Calculated properties

## MgPd3Al9 (space group C2/m)
r²SCAN results
enthalpy of formation: -0.41 eV atom⁻¹

## CaNi2Sb2 (space group No. 12)
r²SCAN results
mean Bader charge on calcium atoms: 1.43 e
mean Bader charge on nickel atoms: -0.32 e
mean Bader charge on antimony atoms: -0.39 e

## Na2CeWN4 (space group Pmn21)
r²SCAN results
ΔE_hull: 62 meV/atom
cohesive energy of the solid: 5.04 eV atom⁻¹
density ρ: 5.54 g/cc
formation energy E_f calculated with spin–orbit coupling (SOC): -0.883 eV atom⁻¹

## Pm3AuO6 (space group No. 2)
r²SCAN results
remark: 4f levels left out
ΔE_hull: 0.0 meV/atom
density ρ: 8.20 g/cc
formation energy E_f calculated with spin–orbit coupling (SOC): -2.888 eV atom⁻¹

## Tl2Bi2US6 (space group No. 12)
r2SCAN+rVV10 results
enthalpy of formation: -0.83 eV atom⁻¹

## FeCu4 (space group R-3m)
r²SCAN results
net magnetic moment μ: 0.00 μB/atom
experimental value: Fe0.2Cu0.8 (alloy, fcc, Fm-3m): saturation moment per atom = 0.61 μB (nanostructure, per Fe atom, extrapolated to 0 K, nanocrystalline metastable alloy, magnetization)

## PbFe2I8 (space group No. 12)
r2SCAN+U+rVV10 results
electric field gradient V_zz at Pb: -3.05 ×10²¹ V/m²
EFG asymmetry parameter η at the Pb site: 0.42
electric field gradient V_zz at Fe: -3.02 ×10²¹ V/m²
EFG asymmetry parameter η at the Fe site: 0.34

## CaPt4Zn8 (space group No. 139)
r²SCAN results
remark: metallic, and in good metals electrons carry most of the heat
Pugh ratio (K/G): 2.67
longitudinal sound velocity: 4.18 km s⁻¹
shear-wave speed c_s: 2.09 km s⁻¹
Debye sound velocity v_D: 2.34 km s⁻¹
θ_D: 277 K
κ_min: 0.73 W m-1 K-1

## NaTmBr4 (space group No. 10)
r2SCAN+rVV10 results
average volume per atom: 30.7 Å^3/atom

## ScRhIrGa (space group No. 47)
r²SCAN results
mean atoms-in-molecules (AIM) basin volume for Sc: 9.0 Å3
mean atoms-in-molecules (AIM) basin volume for Rh: 17.9 Å3
mean atoms-in-molecules (AIM) basin volume for Ir: 20.5 Å3
mean atoms-in-molecules (AIM) basin volume for Ga: 12.2 Å3

## Tl2AgNbSe4 (space group No. 70)
r2SCAN+rVV10 results
enthalpy of formation: -0.60 eV atom⁻¹

## BaAu2Al2 (space group No. 15)
r²SCAN results
mean Bader charge on barium atoms: 1.36 e
mean Bader charge on gold atoms: -2.33 e
mean Bader charge on aluminum atoms: 1.65 e

## CaCuGa4 (space group No. 63)
r²SCAN results
CIELAB lightness L*: 88
CIELAB red-green coordinate a*: 0.00
color parameter b*: 3
chroma C*: 3

## HoTm5N6 (space group No. 12)
HSE results
remark: 4f levels left out
calculated direct gap E_g^dir: 1.53 eV

## Cr13Mn3 (space group Amm2)
r²SCAN results
mean Bader charge on chromium atoms: 0.02 e
mean Bader charge on manganese atoms: -0.10 e

## NaFeO2 (space group No. 33)
r2SCAN+U shifted to the HSE06 gap results
n(0): 1.83
high-frequency relative permittivity: 3.34
refractive index n (λ = 589 nm): 1.88
long-wavelength Δn: 0.027
Δn at 589 nm: 0.031
constringence: 21

## C8H9BrF3NO (space group No. 1)
r2SCAN+rVV10 shifted to the HSE06 gap results
direct absorption onset at α = 1 μm⁻¹: 5.35 eV
calculated onset–gap separation (E_onset − E_gap): 0.08 eV
direct absorption onset at α = 10 μm⁻¹: 5.44 eV
coefficient of direct absorption for 589 nm light: 0.00 per μm
photovoltaic efficiency limit of a 0.5 μm film from direct optical transitions: 0.0 %

## C12H25NO13 (space group P1)
r2SCAN + SOC results
r2SCAN+SOC band gap: 5.02 eV

## NiSO3·6H2O (space group No. 146)
r2SCAN+U+rVV10 results
shear modulus of elasticity: 10.8 GPa
Young's modulus: 29.8 GPa
Poisson ratio (ν): 0.38
density ρ: 2.08 g/cc
bulk modulus: 35.5 GPa
universal elastic anisotropy index: 1.2
experimental value: density = 2.027 g/cm³ (hexagonal, flotation)

## C18H8S6 (space group P21/c)
r2SCAN + SOC results
hole-band spin splitting: 0.00 meV
VB spin-splitting coefficient α: 0.00 eV Å
conduction-band spin splitting: 0.00 meV
linear spin-splitting coefficient of the conduction band: 0.00 eV Å

## CaAg6Sn2 (space group No. 123)
r²SCAN results
occupation n_4d per Ag atom: 9.9
occupied Ag 4d band center relative to the Fermi level: -4.88 eV
occupation n_5s per Sn atom: 1.5
occupied Sn 5s band center relative to the Fermi level: -7.71 eV
occupation n_5p per Sn atom: 3.5
occupied Sn 5p band center relative to the Fermi level: -2.71 eV

## ScCo6Ga5 (space group Cmmm)
r²SCAN results
mean atoms-in-molecules (AIM) basin volume for Sc: 9.2 Å3
mean atoms-in-molecules (AIM) basin volume for Co: 12.7 Å3
mean atoms-in-molecules (AIM) basin volume for Ga: 12.2 Å3

## La3Ni2Pd2Si4 (space group No. 71)
r²SCAN results
N_5d(E_F) of La in states/(eV·La atom): 0.76
N_4f(E_F) of La in states/(eV·La atom): 0.071
N_3d(E_F) of Ni in states/(eV·Ni atom): 0.59
N_4d(E_F) of Pd in states/(eV·Pd atom): 0.36
N_3p(E_F) of Si in states/(eV·Si atom): 0.48

## LaIr2Zn5 (space group Immm)
r²SCAN results
mean Bader charge on lanthanum atoms: 1.57 e
mean Bader charge on iridium atoms: -1.35 e
mean Bader charge on zinc atoms: 0.23 e

## Ac4PdO7 (space group No. 12)
r²SCAN results
occupation n_2p per O atom: 4.7
DOS-weighted average of E − E_VBM over occupied O 2p states: -1.92 eV

## MgRh4Zn2Si (space group P4/mmm)
r²SCAN results
occupation n_4d per Rh atom: 8.7
occupied Rh 4d band center relative to the Fermi level: -2.43 eV
occupation n_3d per Zn atom: 10
occupied Zn 3d band center relative to the Fermi level: -7.03 eV
occupation n_3p per Si atom: 2.8
occupied Si 3p band center relative to the Fermi level: -4.53 eV

## Ba2Ir3AgSn4 (space group No. 115)
r²SCAN results
average volume per atom: 24.1 Å^3/atom

## LaY4Sb5 (space group No. 71)
r2SCAN+rVV10 results
CIELAB lightness L*: 68
CIELAB red-green coordinate a*: 0.00
color parameter b*: 1
chroma C*: 1

## K2CaSnSe4 (space group No. 121)
HSE results
calculated band gap E_g: 2.88 eV

## DyTl (space group No. 221)
r²SCAN results
average imaginary part of the interband relative permittivity (800–2500 nm): 36

## K3NaOsO6 (space group R-3c)
r²SCAN results
conduction-band density-of-states effective mass: 13 m₀
effective density of states in the conduction band at room temperature: 1.2e+21 cm⁻³
energy separation to the next conduction band: 0.02 eV
effective mass of a hole (m*_h): 12 m₀
m*_DOS,h: 16 m₀
hole effective density of states (Nv) at room temperature: 1.7e+21 cm⁻³

## C36H30O6 (space group No. 2)
r2SCAN+rVV10 results
average volume per atom: 9.7 Å^3/atom